DFT results

CsFO5Ta2 [I-4m2]; hybrid DFT (HSE06); calculated least direct gap: 5.45 eV
LaYSe3 [Fddd]; r2SCAN+rVV10; volume: 31.2 Å³ per atom
GeSi3TiZr [Pmma]; DFT (r2SCAN); shear modulus: 98 GPa; Young's modulus: 235 GPa
(001)-oriented HInO5Se surface [P21/c]; HSE06, as a correction to r2SCAN+rVV10 (remark: about 1.3 eV more on a face of like energy); ionisation energy by HSE06: 9.51 eV; electron affinity by HSE06 at the most stable face: 4.87 eV
(111)-oriented ordered ZrGe0.75Si0.25 surface [Pmm2]; DFT (r2SCAN) (remark: on the Zr2GeSi side of (111), next to Si and Zr); barrier to splitting gaseous N2 in r2SCAN: 0.49 eV; energy of N2's fragments side by side in r2SCAN: -1.53 eV
Al6Ca2O11 [Pnnm]; DFT (r2SCAN); magnetic moment: 0.00 μB per atom
BaO3Ru [Cmcm]; DFT (r2SCAN); bulk modulus: 144 GPa
AgAl2As2InS2 [P-4m2]; G0W0 with spin-orbit coupling; calculated band gap: 1.87 eV